Calculated properties

When the EI fragmentation pathway ClF + e⁻ → Cl⁺ + F + 2e⁻ (gas phase) is calculated with r2SCAN-D4//ωB97X-D3(BJ) (remark: not checked against measurements), the thermochemical threshold energy at 0 K is 15.62 eV.
We ran r2SCAN ΔSCF on r2SCAN+rVV10 geometries on a Cl atom (bonded to 3 F, and to O of the surface) of intact adsorbed ClF3 on OH-terminated amorphous HfO2 (6.7 OH nm⁻²) (adsorption density 0.84 nm⁻²) (remark: its lab check passed, but had no case like this; one small patch, and a learned potential made the glass; at best metastable, as a reacted form is lower; less sure, as electrons probably drifted into a level that the hole pulls down) and found that its core-level Cl 2p3/2 binding energy (from the vacuum level of the adsorbate-free surface, calibrated to one measured line) is 208.09 eV.
When the gas-phase reaction AsH2(NHtBu) → AsH2(NH2) + Me2C=CH2 is calculated with PBE0-D3(BJ) (remark: not checked against measurements), the activation enthalpy at 298 K (one step) is 266.3 kJ/mol and the activation entropy at 298 K and 1 bar (one step) is 4 J/(mol K).
We ran HSE06 + a hydrogenic model with r2SCAN's band mass on Cu_{i} in cubic boron arsenide [F-43m] (remark: a lower state may be missing; less sure for a partly filled d or f shell; this method missed its lab check) and found that its transition level above valence band (+1/0) is 1.78 eV and its transition level below conduction band (+1/0) is 0.05 eV.
We ran PBE0-D3(BJ)/SMD//B3LYP-D4 with no outer waters on the aqueous conversion of [VO2(H2PO4)(OH)]⁻ (tetrahedral, singlet, ligand bound by 1 phosphoryl O, protonated at phosphoryl O ×2) to [VO2(HPO4)(H2O)]⁻ (trigonal bipyramidal, singlet, ligand bound by 2 phosphoryl O, protonated at phosphoryl O) (balanced by liquid water; ligand, in any protonation state: phosphate) (remark: not checked against measurements) and found that its standard Gibbs energy change at 25 °C is 15.9 kJ/mol.
When a regular Si-O bond near the interface of SiO2 on the polar faces of Al0.25Ga0.75N (1.6 Å into the amorphous SiO2 from interface 1, the metal face, (0001), of Al0.25Ga0.75N against SiO2, total charge 0, reaction: Si-O + H2 → Si-H + H-O) is calculated with r2SCAN + harmonic transition-state theory (remark: one path at one site in one model; may include a change elsewhere in the stack; only H's modes are counted, with one too many at the saddle; no tunnelling; not checked against measurements), the kinetic isotope effect on the forward rate, hydrogen over deuterium (at 125 °C) is 0.7, the kinetic isotope effect on the forward rate, hydrogen over deuterium (at 400 °C) is 0.9, the kinetic isotope effect on the reverse rate, hydrogen over deuterium (at 125 °C) is 1.5 and the kinetic isotope effect on the reverse rate, hydrogen over deuterium (at 400 °C) is 1.2.
When an O atom (bonded to 1 In and 2 Zn at 1.87 to 1.99 Å) in low-density amorphous InGaZnO4 (4.75 g/cm³) (non-defective cell, melt-quench realization 2) is calculated with LAK on r2SCAN geometries (remark: such values missed their lab check; a learned potential made the glass; the sign means little, as η is near 1), the quadrupole coupling C_Q of ¹⁷O is 5.13 MHz.
We ran PBEsol on HSE06 geometries on a H_{i}-V_{O} pair in sinoite (disilicon dinitride oxide) (charge -2, spin 1/2, about C1 symmetry, nucleus: O with 2 Si at 1.62 to 1.64 Å, 3.73 Å from the atom with the most spin) and found that its isotropic ¹⁷O hyperfine coupling a is -8.53 MHz, its axial ¹⁷O hyperfine coupling b (A∥ = a + 2b) is -2.22 MHz, its quadrupole coupling eQVzz/h of ¹⁷O is -4.69 MHz and its net spin on the atom (in its Voronoi cell) is 0.027 electrons.